Calculated properties

| Crystal | Case | Functional | Remark | Result |
|---|---|---|---|---|
| H atom transfer from adsorbed CH₃NH₂ to the Al-terminated NiAl(100) surface, leaving CH₃NH* | - | harmonic transition-state theory on r²SCAN+rVV10//rev-vdW-DF2 | the same calculation in rev-vdW-DF2 missed its lab check on barriers | base-10 logarithm of the forward reaction rate constant in s⁻¹ at 200 °C 5.1; base-10 logarithm of the forward reaction rate constant in s⁻¹ at 300 °C 6.6; base-10 logarithm of the forward reaction rate constant in s⁻¹ at 400 °C 7.6; log10 kb (s⁻¹ per site, unit coverages) at 300 °C -2.3; log10 of the probability of reaction per surface impingement from the gas at 300 °C 0.0 |
| reaction Ni(iPr-dad)* → Ni* + iPr-dad* on Ni/Si-terminated NiSi(010) (axes b < a < c) | iPr-dad: 1,4-diisopropyl-1,4-diazabutadiene | harmonic transition-state theory on optB88-vdW//rev-vdW-DF2 | the same calculation in rev-vdW-DF2 missed its lab check on barriers; the surface itself rearranges | base-10 logarithm of the forward reaction rate constant in s⁻¹ at 200 °C 8.8; base-10 logarithm of the forward reaction rate constant in s⁻¹ at 300 °C 9.4; base-10 logarithm of the forward reaction rate constant in s⁻¹ at 400 °C 9.9 |
| the reaction IrF* → Ir* + F* on Ir(111) precovered with 23.3 B per nm² | 1.03 nm² cell | harmonic transition-state theory on r²SCAN+rVV10//rev-vdW-DF2 | the same calculation in rev-vdW-DF2 missed its lab check on clean surfaces' barriers; the surface itself rearranges; the search may have missed a lower arrangement of the layer | base-10 logarithm of the forward reaction rate constant in s⁻¹ at 200 °C 2.9; base-10 logarithm of the forward reaction rate constant in s⁻¹ at 300 °C 4.5; base-10 logarithm of the forward reaction rate constant in s⁻¹ at 400 °C 5.7; log10 kb (s⁻¹ per site, unit coverages) at 300 °C -2.6 |
| reaction MoCp(CO)2(NO)* → Mo(cyclo[CCHCHCHCH])(CO)2(NO)* + H* on Mo(321) precovered with 10.8 NH per nm² | 1.67 nm² cell | harmonic transition-state theory on rev-vdW-DF2 | this method missed its lab check on clean surfaces' barriers; the surface itself rearranges; an adsorbed state may be short-lived; it may split as it lands; the barrier may be far too high, as the path may not begin at the reactant's lowest pose; may be too fast, as any rise to the separated fragments isn't counted | base-10 logarithm of the forward reaction rate constant in s⁻¹ at 200 °C 0.9; base-10 logarithm of the forward reaction rate constant in s⁻¹ at 300 °C 3.0; base-10 logarithm of the forward reaction rate constant in s⁻¹ at 400 °C 4.5 |